DFT results

[r²SCAN+rVV10] Rb2FeI4 in P21, #4: calculated bandgap = 0.88 eV
[r²SCAN+rVV10] Co(IO3)3 in R-3, #148: largest local moment = 2.95 μ_B, J_s = 0.00 T, energy by which FM order is favored over the best competing order = -7 meV per magnetic atom
[r2SCAN meta-GGA] Mn2(SO4)3 (manganese(III) sulfate) in R-3, #148: largest local moment = 4.11 μ_B, J_s = 0.00 T, energy by which FM order is favored over the best competing order = -12.1 meV per magnetic atom
[GGA-PBE] L10 iron palladium: calculated bandgap = 0.00 eV
[r2SCAN meta-GGA] PdI2Br in C2, #5: E_f = -0.25 eV/atom
[r2SCAN meta-GGA] KFe2F6 in P4/mmm, #123: largest local moment = 3.72 μ_B, J_s = 0.00 T, absolute spin polarisation at the Fermi level = 0.0 %, energy by which FM order is favored over the best competing order = -91 meV per magnetic atom
[r²SCAN+rVV10] RbZnBr3 in Pm-3m, #221: E_f = -1.36 eV/atom
[the RPA on the volume (on PBEsol's orbitals)] BaIn2Te4 in Cccm, #66: V_RPA = 37.44 Å³ per atom
[r²SCAN+U] Co2AsO6 in C2/m, #12: E_f = -1.14 eV/atom
[r2SCAN meta-GGA] In2CrAsTe3 in R3m: E_f = -0.41 eV/atom
[HSE06 hybrid DFT] NaBa2LuO2(O2)2 in C2, #5: calculated direct band gap = 5.04 eV
[r2SCAN meta-GGA] LiNbVF6 in P42nm: magnetic moment per atom = 0.56 μB per atom